Crystal, Symmetry, System, Theory, Remark, Result
cubic Pd, Fm-3m, "one oxygen atom captured by a single vacancy, O next to 3 Pd, including the vacancy's formation, O taken from H2O with release of H2", r2SCAN+rVV10 on rescaled r2SCAN geometries, "not checked against measurements; run without spin, though r2SCAN would give the crystal moments", solution energy (without zero-point energy) 3.48 eV; solution energy (with zero-point energy from r2SCAN) 3.25 eV
diamond cubic Si, Fd-3m, "H_i, charge -1", GGA-PBEsol, "from a small supercell, whose images affect the defect strongly", distance from H to Si (the 8th to 10th nearest Si) 2.87 Å; stretching force constant between H and Si (the 8th to 10th nearest Si) 0.2 eV/Å²
MeSH adsorbed on β-Si3N4(0001) with 6.0 F and 6.0 NH per nm², -, "coverage 0.67 per nm², intact", r2SCAN+rVV10, -, net Bader charge on the adsorbate 0.05 e; vacuum level shift on adsorption -0.24 eV
gas-phase electron-impact dissociative ionization Co(SiCl3)(CO) + e⁻ → Co(SiCl3)⁺ (rearranged) + CO + 2e⁻, -, -, r2SCAN-D4//ωB97X-D3(BJ), not checked against measurements; a ground state's spin is unsure, thermochemical threshold energy at 0 K 9.63 eV
amorphous InGaZnO4 (cooled at 3 K/ps), -, "Ga atom (bonded to 4 O; 3.55 Å from the defect) (the higher in shift of 2 such) at interstitial H (charge +1; as a hydroxyl; nearest metals Zn at 2.4 Å, In at 2.7 Å, Zn at 2.9 Å, Ga at 3.0 Å and Zn at 3.0 Å)", r²SCAN, "not checked against measurements; a learned potential made the glass; includes a lasting rearrangement of the glass; without the cell's charged background, about 0.2 eV higher per unit of positive charge; with the core hole its sign may differ", initial-state Ga 1s binding-energy shift (relative to its element's mean in the defect-free film) -0.08 eV; initial-state Ga 1s binding-energy shift (relative to the same atom without the defect) -0.05 eV
the gas-phase ion-pair formation e⁻ + SbEtCl2 → SbCl2⁻ + C2H5⁺ + e⁻, -, -, B2GP-PLYP-D3(BJ)//ωB97X-D3(BJ), not checked against measurements; a ground state's spin is unsure, thermochemical threshold energy at 0 K 8.64 eV
monoclinic HfO2, P21/c, "Sn on Hf's site next to interstitial N, charge -1, on the O site with 3 Hf at 2.04 to 2.14 Å", r²SCAN, such values missed their lab check, "initial-state O 1s binding-energy shift from the perfect crystal (one atom 3.4 Å from the defect's centre, the lower in value of 2 sorts there) -0.33 eV; initial-state O 1s binding-energy shift from the perfect crystal (one atom 3.4 Å from the defect's centre, the higher in value of 2 sorts there) -0.22 eV; initial-state O 1s binding-energy shift from the perfect crystal (one atom 3.6 Å from the defect's centre, the lower in value of 2 sorts there) -0.51 eV; initial-state O 1s binding-energy shift from the perfect crystal (one atom 3.6 Å from the defect's centre, the higher in value of 2 sorts there) -0.01 eV; initial-state O 1s binding-energy shift from the perfect crystal (one atom 5.2 Å from the defect's centre) -0.34 eV"
cubic PbCdLi2, Fm-3m, r2SCAN structure, LAK + Boltzmann transport with a constant mean free path, not checked against measurements, "transverse orbital magnetoresistance Δρ/ρ (averaged over three axes, with field times mean free path at 100 T nm) 1.4 %; transverse orbital magnetoresistance Δρ/ρ (averaged over three axes, with field times mean free path at 1000 T nm) 40 %; longitudinal orbital magnetoresistance Δρ/ρ (averaged over three axes, with field times mean free path at 100 T nm) 1.0 %; longitudinal orbital magnetoresistance Δρ/ρ (averaged over three axes, with field times mean free path at 1000 T nm) 19 %"
homonuclear pair of neutral scandium atoms in isolation, -, "lowest electronic state found, relative to the separate atoms", scalar-relativistic ωB97M-V, not checked against measurements, interaction energy (0.2 Å apart) 8485.2 eV; interaction energy (0.25 Å apart) 5377.8 eV; interaction energy (0.3 Å apart) 3533.7 eV; interaction energy (0.35 Å apart) 2411.4 eV; interaction energy (0.4 Å apart) 1689.1 eV; interaction energy (0.45 Å apart) 1218.5 eV
isolated neutral N–Bi diatomic system, -, "lowest electronic state found, spin-unrestricted", scalar-relativistic r2SCAN, -, net number of unpaired spins (0.5 Å apart) 2; net number of unpaired spins (0.6 Å apart) 2; net number of unpaired spins (0.7 Å apart) 2; net number of unpaired spins (0.8 Å apart) 2; net number of unpaired spins (0.9 Å apart) 2; net number of unpaired spins (1 Å apart) 2
W on Se's site in free-standing monolayer WSe2 (2H) under 2% biaxial tension, -, -, HSE, such values missed their lab check, transition level above valence band (0/-1) 1.45 eV; transition level below conduction band (0/-1) 0.34 eV; transition level relative to the vacuum level (0/-1) -4.11 eV
AlAs, F-43m, "Te on As's site at the antiphase boundary on (110), after sliding sideways from the ideal structure, charge +1", r²SCAN, -, distance from Te to its nearest atom (on the site nearest the fault plane) 2.638 Å; distance from Te to its nearest atom (far from the fault) 2.686 Å
gas-phase dissociative electron attachment e⁻ + Co(allyl)(CO) → Co(CO) + allyl⁻, -, -, CCSD(T)//ωB97X-D3(BJ), not checked against measurements, thermochemical threshold energy at 0 K 2.38 eV
single Cr atom on suspended single-layer 1T-TiS2 with one V_S in the top face, -, -, r2SCAN+rVV10, this method missed its lab check; a site away from the opening is lower, "binding energy (at its deepest site, against the free atom, positive if bound) 3.00 eV; energy relative to bulk Cr (at its deepest site) 0.75 eV; energy relative to an adatom on the pristine sheet (at its deepest site) 0.27 eV"
elementary step MoF6* + * → MoF5* + F* on Mo(110), -, -, harmonic transition-state theory on rev-vdW-DF2, this method missed its lab check on barriers; the saddle is mainly another motion than the bond's breaking, "log10 of the backward rate constant in s⁻¹ (300 °C, per site at unit coverages) -8.2; log10 of the reaction probability per collision from the gas (300 °C) 0.0"
wurtzite AlN with zirconium substituted on 18.8% of cation sites and a compensating cation-vacancy concentration of 6.25% of cation sites, -, "stress-free, one quasi-random Al36Zr9N48 cell, single domain", r2SCAN+rVV10, not checked against measurements, elastic constant C11 302 GPa; elastic constant C12 129 GPa; elastic constant C13 114 GPa; elastic constant C33 258 GPa; elastic constant C44 94 GPa
gaseous ZnCl(OH), -, name: chloro(hydroxo)zinc, ωB97M-V//ωB97X-D3(BJ), not checked against measurements, vertical ionization energy 11.33 eV; adiabatic ionization energy 11.09 eV; adiabatic electron affinity 0.67 eV; anion vertical detachment energy 2.08 eV
gas-phase dissociative ionization e⁻ + SiF3(OtBu) → SiF2(OtBu)⁺ + F + 2 e⁻, -, -, PBE0-D3(BJ)//ωB97X-D3(BJ), not checked against measurements, thermochemical threshold energy at 0 K 14.30 eV
Ti(NH)Cl2* fragmentation step giving TiCl2* + NH* on a TiN(100) slab with an N/Ti mixed termination, -, -, harmonic transition-state theory on optB88-vdW//rev-vdW-DF2, "the same calculation in rev-vdW-DF2 missed its lab check on barriers; the barrier may be too low, as DFT didn't follow the whole path", "log10 of the forward rate constant in s⁻¹ (200 °C) -14.7; log10 of the forward rate constant in s⁻¹ (300 °C) -9.9; log10 of the forward rate constant in s⁻¹ (400 °C) -6.6; log10 of the backward rate constant in s⁻¹ (300 °C, per site at unit coverages) 5.9"
Cl substituting for Si at the coincidence interface of C54 TiSi2(001) with Si-terminated 3C-SiC(111), -, "one solute atom per 0.59 nm², matched at 3:7 surface cells, rotated by 10.7°, SiC strained by 1.6% and 1%, with a the shortest axis and c the longest", r²SCAN, "not checked against measurements; an idealized interface, with no sites tried inside the SiC; includes a transfer of charge that parted faces wouldn't have", free-surface segregation energy from a substitutional site in bulk TiSi2 (negative if bound) (solute on the SiC fracture surface) -3.31 eV
β-ZrF4(100) decorated with a single ZrF4 unit, -, "reaction Zr* + 4 F* → ZrF4(g) at the added Zr atom (originally bonded to 6 F), 1.54 nm² cell", rev-vdW-DF2//r2SCAN+rVV10, not checked against measurements, desorption energy of the etch product 1.34 eV
orthorhombic ScSi, Cmcm, "(021)-oriented surface, outer planes as cut: Si/Si/Sc/Sc at depths of 0.0/0.5/1.6/1.8 Å, axes: 4.0 × 9.9 × 3.7 Å", RPBE//rev-vdW-DF2, not checked against measurements, surface energy (at mid-range chemical potentials) 1.88 J/m2
the reaction Al(N(CH3)2)2* → Al(N(CH3)2)* + N(CH3)2* on Al/Sc-terminated Al3Sc(111), -, -, rev-vdW-DF2, -, Al-N distance in the transition state (breaking bond) 3.09 Å; magnitude of the transition state's imaginary frequency (rigid slab) 55 cm-1; net Bader charge on the adsorbate in the transition state -0.56 e; zero-point correction to the forward barrier -0.06 eV
monoclinic P21/c ZrO2 with 6.25% cation-site Ga doping and 1.56% of O sites vacant for charge compensation, -, "stress-free, one quasi-random Zr30Ga2O63 cell", HSE, not checked against measurements, shortest edge of the pseudocubic cell 5.149 Å; middle edge of the pseudocubic cell 5.167 Å; longest edge of the pseudocubic cell 5.329 Å